First-principles data

r2SCAN+rVV10 run on WSeS (P-6m2), temperature: 300 finished: isotopically pure average lattice thermal conductivity at room temperature (r2SCAN, BTE) = 95.05 W/(m·K), four-phonon scattering rate of heat-carrying phonons normalized to their total rate at room temperature (Boltzmann equation, r2SCAN functional) = 4.7 %, phonon mean free path at 50% cumulative lattice thermal conductivity at room temperature (BTE, r2SCAN) = 293.3 nm
r2SCAN+rVV10 run on orthorhombic Cs2AlBi2 (Pnma, #62), temperature: 300 finished: isotopically pure average lattice thermal conductivity at room temperature (r2SCAN, BTE) = 0.29 W/(m·K), four-phonon scattering rate of heat-carrying phonons normalized to their total rate at room temperature (Boltzmann equation, r2SCAN functional) = 22.7 %, phonon mean free path at 50% cumulative lattice thermal conductivity at room temperature (BTE, r2SCAN) = 15.3 nm
r²SCAN run on In4S3 (Pnnm), temperature: 300 finished: isotopically pure average lattice thermal conductivity at room temperature (r2SCAN, BTE) = 0.69 W/(m·K), four-phonon scattering rate of heat-carrying phonons normalized to their total rate at room temperature (Boltzmann equation, r2SCAN functional) = 19.3 %, phonon mean free path at 50% cumulative lattice thermal conductivity at room temperature (BTE, r2SCAN) = 8.2 nm
r²SCAN run on monoclinic Pd3SnO8 (P2/m, #10), temperature: 300 finished: isotopically pure average lattice thermal conductivity at room temperature (r2SCAN, BTE) = 57.65 W/(m·K), four-phonon scattering rate of heat-carrying phonons normalized to their total rate at room temperature (Boltzmann equation, r2SCAN functional) = 5.1 %, phonon mean free path at 50% cumulative lattice thermal conductivity at room temperature (BTE, r2SCAN) = 94.8 nm
r²SCAN run on orthorhombic BaBi4Ti2Sn2O15 (Cmc2_1, #36), temperature: 300 finished: isotopically pure average lattice thermal conductivity at room temperature (r2SCAN, BTE) = 1.36 W/(m·K), four-phonon scattering rate of heat-carrying phonons normalized to their total rate at room temperature (Boltzmann equation, r2SCAN functional) = 14.0 %, phonon mean free path at 50% cumulative lattice thermal conductivity at room temperature (BTE, r2SCAN) = 5.1 nm
r²SCAN run on rhombohedral ScAl2V8(BO3)11 (R32, #155), temperature: 300 (remark: without scattering by spins) finished: isotopically pure average lattice thermal conductivity at room temperature (r2SCAN, BTE) = 17.32 W/(m·K)
r2SCAN+rVV10 run on orthorhombic TlIn3S3 (Pnnm, #58), temperature: 300 finished: isotopically pure average lattice thermal conductivity at room temperature (r2SCAN, BTE) = 1.12 W/(m·K), four-phonon scattering rate of heat-carrying phonons normalized to their total rate at room temperature (Boltzmann equation, r2SCAN functional) = 12.0 %, phonon mean free path at 50% cumulative lattice thermal conductivity at room temperature (BTE, r2SCAN) = 21.8 nm
r2SCAN+rVV10 run on rhombohedral PdSnS4 (R-3m, #166), temperature: 300 finished: isotopically pure average lattice thermal conductivity at room temperature (r2SCAN, BTE) = 37.42 W/(m·K), four-phonon scattering rate of heat-carrying phonons normalized to their total rate at room temperature (Boltzmann equation, r2SCAN functional) = 6.0 %, phonon mean free path at 50% cumulative lattice thermal conductivity at room temperature (BTE, r2SCAN) = 107.1 nm
r2SCAN+rVV10 run on orthorhombic MgAl2As2Se (Pmn2_1, #31), temperature: 300 finished: isotopically pure average lattice thermal conductivity at room temperature (r2SCAN, BTE) = 21.04 W/(m·K), four-phonon scattering rate of heat-carrying phonons normalized to their total rate at room temperature (Boltzmann equation, r2SCAN functional) = 16.7 %, phonon mean free path at 50% cumulative lattice thermal conductivity at room temperature (BTE, r2SCAN) = 108.5 nm
r2SCAN+rVV10 run on rhombohedral WB2S4 (R-3m, #166), temperature: 300 finished: isotopically pure average lattice thermal conductivity at room temperature (r2SCAN, BTE) = 178.26 W/(m·K), four-phonon scattering rate of heat-carrying phonons normalized to their total rate at room temperature (Boltzmann equation, r2SCAN functional) = 5.0 %, phonon mean free path at 50% cumulative lattice thermal conductivity at room temperature (BTE, r2SCAN) = 312.4 nm
r²SCAN run on hexagonal TiPdSn (P6_3mc, #186), temperature: 300 finished: isotopically pure average lattice thermal conductivity at room temperature (r2SCAN, BTE) = 8.48 W/(m·K), four-phonon scattering rate of heat-carrying phonons normalized to their total rate at room temperature (Boltzmann equation, r2SCAN functional) = 5.7 %, phonon mean free path at 50% cumulative lattice thermal conductivity at room temperature (BTE, r2SCAN) = 82.2 nm
r²SCAN run on Hg2Be9Te9 (P3m1), temperature: 300 finished: isotopically pure average lattice thermal conductivity at room temperature (r2SCAN, BTE) = 15.14 W/(m·K), four-phonon scattering rate of heat-carrying phonons normalized to their total rate at room temperature (Boltzmann equation, r2SCAN functional) = 10.9 %, phonon mean free path at 50% cumulative lattice thermal conductivity at room temperature (BTE, r2SCAN) = 56.5 nm
r²SCAN run on hexagonal NaTaO2 (P-6m2, #187), temperature: 300 finished: isotopically pure average lattice thermal conductivity at room temperature (r2SCAN, BTE) = 40.42 W/(m·K), four-phonon scattering rate of heat-carrying phonons normalized to their total rate at room temperature (Boltzmann equation, r2SCAN functional) = 6.0 %, phonon mean free path at 50% cumulative lattice thermal conductivity at room temperature (BTE, r2SCAN) = 61.5 nm
r2SCAN+rVV10 run on trigonal PtSn3Se4S4 (P-3m1, #164), temperature: 300 finished: isotopically pure average lattice thermal conductivity at room temperature (r2SCAN, BTE) = 13.03 W/(m·K), four-phonon scattering rate of heat-carrying phonons normalized to their total rate at room temperature (Boltzmann equation, r2SCAN functional) = 4.1 %, phonon mean free path at 50% cumulative lattice thermal conductivity at room temperature (BTE, r2SCAN) = 70.7 nm
r²SCAN run on orthorhombic Rb10Cu2Cd3Sn3Sb2 (Cmcm, #63), temperature: 300 finished: isotopically pure average lattice thermal conductivity at room temperature (r2SCAN, BTE) = 0.36 W/(m·K), four-phonon scattering rate of heat-carrying phonons normalized to their total rate at room temperature (Boltzmann equation, r2SCAN functional) = 15.7 %, phonon mean free path at 50% cumulative lattice thermal conductivity at room temperature (BTE, r2SCAN) = 4.6 nm
r²SCAN run on orthorhombic Cu3Mg4Hg4Ga3Te14 (C222, #21), temperature: 300 finished: isotopically pure average lattice thermal conductivity at room temperature (r2SCAN, BTE) = 1.03 W/(m·K), four-phonon scattering rate of heat-carrying phonons normalized to their total rate at room temperature (Boltzmann equation, r2SCAN functional) = 26.9 %, phonon mean free path at 50% cumulative lattice thermal conductivity at room temperature (BTE, r2SCAN) = 13.6 nm
r²SCAN run on monoclinic ordered Sn0.5Si3.5N5 (P2_1/m, #11), temperature: 300 finished: isotopically pure average lattice thermal conductivity at room temperature (r2SCAN, BTE) = 38.78 W/(m·K), four-phonon scattering rate of heat-carrying phonons normalized to their total rate at room temperature (Boltzmann equation, r2SCAN functional) = 2.7 %, phonon mean free path at 50% cumulative lattice thermal conductivity at room temperature (BTE, r2SCAN) = 69.4 nm
r2SCAN+D4 run on trigonal TmY2O3BrCl2 (P-3m1, #164), temperature: 300 finished: isotopically pure average lattice thermal conductivity at room temperature (r2SCAN, BTE) = 11.85 W/(m·K), four-phonon scattering rate of heat-carrying phonons normalized to their total rate at room temperature (Boltzmann equation, r2SCAN functional) = 5.0 %, phonon mean free path at 50% cumulative lattice thermal conductivity at room temperature (BTE, r2SCAN) = 40.1 nm
r²SCAN run on triclinic Al6As4O15 (P-1, #2), temperature: 300 finished: isotopically pure average lattice thermal conductivity at room temperature (r2SCAN, BTE) = 12.68 W/(m·K), four-phonon scattering rate of heat-carrying phonons normalized to their total rate at room temperature (Boltzmann equation, r2SCAN functional) = 3.9 %, phonon mean free path at 50% cumulative lattice thermal conductivity at room temperature (BTE, r2SCAN) = 111.1 nm
r²SCAN run on hexagonal Na3TaNb2O6 (P6_3/mmc, #194), temperature: 300 finished: isotopically pure average lattice thermal conductivity at room temperature (r2SCAN, BTE) = 28.15 W/(m·K), four-phonon scattering rate of heat-carrying phonons normalized to their total rate at room temperature (Boltzmann equation, r2SCAN functional) = 5.6 %, phonon mean free path at 50% cumulative lattice thermal conductivity at room temperature (BTE, r2SCAN) = 48.5 nm
r²SCAN run on orthorhombic InP8N14 (Pmm2, #25), temperature: 300 finished: isotopically pure average lattice thermal conductivity at room temperature (r2SCAN, BTE) = 23.07 W/(m·K), four-phonon scattering rate of heat-carrying phonons normalized to their total rate at room temperature (Boltzmann equation, r2SCAN functional) = 4.6 %, phonon mean free path at 50% cumulative lattice thermal conductivity at room temperature (BTE, r2SCAN) = 333.5 nm
r²SCAN run on trigonal SmEr9Bi2Pt2Sn7Ge3O42 (P-3m1, #164), temperature: 300 finished: isotopically pure average lattice thermal conductivity at room temperature (r2SCAN, BTE) = 2.39 W/(m·K), four-phonon scattering rate of heat-carrying phonons normalized to their total rate at room temperature (Boltzmann equation, r2SCAN functional) = 14.3 %, phonon mean free path at 50% cumulative lattice thermal conductivity at room temperature (BTE, r2SCAN) = 36.4 nm
r2SCAN+rVV10 run on tetragonal ordered BeSe0.8S0.2 (P-4m2, #115), temperature: 300 finished: isotopically pure average lattice thermal conductivity at room temperature (r2SCAN, BTE) = 109.07 W/(m·K), four-phonon scattering rate of heat-carrying phonons normalized to their total rate at room temperature (Boltzmann equation, r2SCAN functional) = 6.2 %, phonon mean free path at 50% cumulative lattice thermal conductivity at room temperature (BTE, r2SCAN) = 150.3 nm, κL enhancement of the isotopically pure crystal over natural abundance at room temperature in r2SCAN with van der Waals interactions = 73.2 %
r²SCAN run on LuBO3 (C2/c), temperature: 300 finished: isotopically pure average lattice thermal conductivity at room temperature (r2SCAN, BTE) = 4.28 W/(m·K), four-phonon scattering rate of heat-carrying phonons normalized to their total rate at room temperature (Boltzmann equation, r2SCAN functional) = 7.0 %, phonon mean free path at 50% cumulative lattice thermal conductivity at room temperature (BTE, r2SCAN) = 88.7 nm